Simulation summary

Within HSE06, the point defect Nb_Sn in alpha-Sn (space group Fd-3m) (3.12% Nb doping) is found to have a density of states within about 0.4 eV of the Fermi level of 0.208 states/eV per atom.
Rh5In6 (space group Immm) was studied in HSEsol, where its density of states within about 0.4 eV of the Fermi level equals 0.313 states/eV per atom.
Within r2SCAN, the point defect B_i⁰ in BaNi2Ga2 (space group Cmcm) (cell size N_atoms = 30) is found to have a density of states within about 0.4 eV of the Fermi level of 0.567 states/eV per atom.
Within PBEsol, Hf5NbAl2C4 (space group P3m1) is found to have a density of states within about 0.4 eV of the Fermi level of 0.282 states/eV per atom.
VPd5 (space group Cmmm) was studied in r2SCAN, where its density of states within about 0.4 eV of the Fermi level equals 1.004 states/eV per atom, its spin polarisation near the Fermi level equals 39.56 % and its largest spin moment on one atom equals 1.588 μB.
Fe substituting for Cr in WMo2Cr (space group P4/mmm) (1 in 8) was studied in r2SCAN (remark: doubtful: the cells may be in different spin or electronic states, so their differences needn't come from the stated change), where its density of states within about 0.4 eV of the Fermi level equals 0.567 states/eV per atom, its spin polarisation near the Fermi level equals 8.64 % and its net spin moment of the cell equals 4.072 μB.
Nb5V (space group C2/m) was studied in HISS (remark: doubtful: it relaxed to a cell whose proportions differ from the given one's by over 8%), where its density of states within about 0.4 eV of the Fermi level equals 1.032 states/eV per atom.
Within rev-vdW-DF2, AuNiSb (space group F-43m) is found to have a density of states within about 0.4 eV of the Fermi level of 0.560 states/eV per atom.